{"formula": "β-Si3N4(0001) with 6.0 NH2 and 6.0 NH per nm²", "case": "surface N atom (bonded to 2 H and Si, and to Si of the adsorbate; donating an H bond to N; level with the adsorbate-free surface's top heavy atom) beside intact adsorbed SiF2, coverage 0.67 per nm²", "xc": "r2SCAN on r2SCAN+rVV10 geometries", "remark": "at best metastable, as a reacted form is lower", "atoms-in-molecules (AIM) charge on N in the ground state [e]": -1.73, "Bader charge on N in the core-hole state, including the charge of the hole [e]": -1.53}
{"formula": "a-SiO2 with OH coverage of 4.1 nm⁻²", "case": "N atom (bonded to 2 C and Zr, and to Si of the surface) of intact adsorbed Zr(NMe2)4, surface coverage 0.69 nm⁻²", "xc": "r2SCAN on r2SCAN+rVV10 geometries", "remark": "one small patch, and a learned potential made the glass; the surface is metastable, as it has a lower form; at best metastable, as a reacted form is lower", "atoms-in-molecules (AIM) charge on N in the ground state [e]": -1.42, "Bader charge on N in the core-hole state, including the charge of the hole [e]": -1.27, "increase in the adsorbate's Bader electron population with the core hole (an overestimate of the charge transfer)": 0.14}